The reaction N-H* + SiMe3(NMe2) → N-SiMe3* + HNMe2 (first ligand exchange) on TiN(111), with a full layer of NH in the places of the next N (0.93 nm² cell) was studied in r2SCAN+rVV10, where its transition-state interatomic distance of the H–N bond made in the reaction equals 1.05 Å, its transition-state interatomic distance of the Si–N bond made in the reaction equals 2.07 Å, its TS bond length of the N–H bond that is cleaved equals 1.65 Å, its TS bond length of the Si–N bond that is cleaved equals 2.04 Å and its lower bound on the imaginary frequency of the transition state equals 64 cm-1.
Within r2SCAN+rVV10, the reaction O-H* + O-Sn(NMe2)3* → (O)2Sn(NMe2)2* + HNMe2 (later ligand exchange; following O-H* + Sn(NMe2)4 → O-Sn(NMe2)3* + HNMe2; the grafted Sn is bonded to one O of the surface) on amorphous SiO2 with 4.1 OH/nm² (1.45 nm² cell) (remark: one patch of a glass that a learned potential made) is found to have a transition-state interatomic distance of the H–N bond made in the reaction of 1.11 Å, a transition-state interatomic distance of the Sn–O bond made in the reaction of 3.06 Å, a TS bond length of the O–H bond that is cleaved of 1.42 Å, a TS bond length of the Sn–N bond that is cleaved of 2.17 Å and a lower bound on the imaginary frequency of the transition state of 58 cm-1.
Within r2SCAN+rVV10, the reaction N-H* + SiH2(NEt2)2 → N-SiH2(NEt2)* + HNEt2 (first ligand exchange) on β-Si3N4(0001) terminated with 6.0 NH2 and 6.0 NH groups per nm² (1.50 nm² cell) is found to have a transition-state interatomic distance of the H–N bond made in the reaction of 1.35 Å, a transition-state interatomic distance of the Si–N bond made in the reaction of 1.90 Å, a TS bond length of the N–H bond that is cleaved of 1.31 Å, a TS bond length of the Si–N bond that is cleaved of 1.92 Å and a lower bound on the imaginary frequency of the transition state of 1380 cm-1.
The reaction N-H* + SiMe2(NMe2)2 → N-SiMe2(NMe2)* + HNMe2 (SiMe2(NMe2)2 = bis(dimethylamino)dimethylsilane) on AlN(0001) surface terminated by NH2 on three quarters of the top Al and by NH3 on the remaining quarter (1.00 nm² cell) was studied in r2SCAN+rVV10 (remark: the polar slab has an unscreened field), where its dTS(H–N) of the bond formed in the reaction equals 1.07 Å, its dTS(Si–N) of the bond formed in the reaction equals 2.26 Å, its dTS(N–H) of the bond cleaved in the reaction equals 1.69 Å, its dTS(Si–N) of the bond cleaved in the reaction equals 2.05 Å, its lower bound on the imaginary frequency of the transition state equals 104 cm-1 and its ΔE_ZPE of the transition state with respect to the isolated reactants equals 0.14 eV.